Within r²SCAN+rVV10, Tl₃VSe₄ in I4̄3m is found to have a vibrational free energy at 50 K of 18 meV/atom, a vibrational free energy at 100 K of 7 meV/atom, a vibrational free energy at 200 K of -28 meV/atom, a vibrational free energy at 298 K of -75 meV/atom, a vibrational free energy at 600 K of -262 meV/atom and a vibrational free energy at 1000 K of -570 meV/atom.
AgIn2SbTe2 in Cmc21 was studied in r²SCAN+rVV10, where its vibrational free energy at 50 K equals 17 meV/atom, its vibrational free energy at 100 K equals 8 meV/atom, its vibrational free energy at 200 K equals -24 meV/atom, its vibrational free energy at 298 K equals -68 meV/atom, its vibrational free energy at 600 K equals -247 meV/atom and its vibrational free energy at 1000 K equals -544 meV/atom.
IrAsS in Pca2₁ was studied in r2SCAN meta-GGA, where its vibrational free energy at 50 K equals 46 meV/atom, its vibrational free energy at 100 K equals 45 meV/atom, its vibrational free energy at 200 K equals 33 meV/atom, its vibrational free energy at 298 K equals 12 meV/atom, its vibrational free energy at 600 K equals -91 meV/atom and its vibrational free energy at 1000 K equals -287 meV/atom.
Within r2SCAN meta-GGA, CaMg₂(PO₄)₂ in P3̄ is found to have a vibrational free energy at 50 K of 89 meV/atom, a vibrational free energy at 100 K of 88 meV/atom, a vibrational free energy at 200 K of 80 meV/atom, a vibrational free energy at 298 K of 66 meV/atom, a vibrational free energy at 600 K of -9 meV/atom and a vibrational free energy at 1000 K of -160 meV/atom.
Within r²SCAN+U, SrLaCoO₄ in I4mm is found to have a vibrational free energy at 50 K of 58 meV/atom, a vibrational free energy at 100 K of 56 meV/atom, a vibrational free energy at 200 K of 46 meV/atom, a vibrational free energy at 298 K of 28 meV/atom, a vibrational free energy at 600 K of -65 meV/atom and a vibrational free energy at 1000 K of -245 meV/atom.
ErTi₂Ga₄ in I4/mmm was studied in r2SCAN meta-GGA, where its vibrational free energy at 50 K equals 29 meV/atom, its vibrational free energy at 100 K equals 26 meV/atom, its vibrational free energy at 200 K equals 6 meV/atom, its vibrational free energy at 298 K equals -25 meV/atom, its vibrational free energy at 600 K equals -162 meV/atom and its vibrational free energy at 1000 K equals -403 meV/atom.
La₂BiInO₇ in Imma was studied in r2SCAN meta-GGA, where its vibrational free energy at 50 K equals 55 meV/atom, its vibrational free energy at 100 K equals 53 meV/atom, its vibrational free energy at 200 K equals 41 meV/atom, its vibrational free energy at 298 K equals 21 meV/atom, its vibrational free energy at 600 K equals -78 meV/atom and its vibrational free energy at 1000 K equals -267 meV/atom.
LaScSb in I4/mmm was studied in r²SCAN+rVV10, where its vibrational free energy at 50 K equals 23 meV/atom, its vibrational free energy at 100 K equals 17 meV/atom, its vibrational free energy at 200 K equals -7 meV/atom, its vibrational free energy at 298 K equals -43 meV/atom, its vibrational free energy at 600 K equals -197 meV/atom and its vibrational free energy at 1000 K equals -462 meV/atom.
Within r2SCAN meta-GGA, Cu₆WSiS₈ in P6₃mc is found to have a vibrational free energy at 50 K of 41 meV/atom, a vibrational free energy at 100 K of 38 meV/atom, a vibrational free energy at 200 K of 22 meV/atom, a vibrational free energy at 298 K of -3 meV/atom, a vibrational free energy at 600 K of -122 meV/atom and a vibrational free energy at 1000 K of -338 meV/atom.
Within r²SCAN+rVV10, ordered Sn₀.₅Ge₀.₅Se in Pmn2₁ is found to have a vibrational free energy at 50 K of 21 meV/atom, a vibrational free energy at 100 K of 14 meV/atom, a vibrational free energy at 200 K of -13 meV/atom, a vibrational free energy at 298 K of -52 meV/atom, a vibrational free energy at 600 K of -215 meV/atom and a vibrational free energy at 1000 K of -492 meV/atom.
Within r²SCAN+rVV10, MgS₂O₆F₂ in P3̄ is found to have a vibrational free energy at 50 K of 95 meV/atom, a vibrational free energy at 100 K of 93 meV/atom, a vibrational free energy at 200 K of 84 meV/atom, a vibrational free energy at 298 K of 69 meV/atom, a vibrational free energy at 600 K of -9 meV/atom and a vibrational free energy at 1000 K of -164 meV/atom.
Within r2SCAN meta-GGA, CuNbO₃ in P2₁/c is found to have a vibrational free energy at 50 K of 59 meV/atom, a vibrational free energy at 100 K of 56 meV/atom, a vibrational free energy at 200 K of 45 meV/atom, a vibrational free energy at 298 K of 25 meV/atom, a vibrational free energy at 600 K of -73 meV/atom and a vibrational free energy at 1000 K of -260 meV/atom.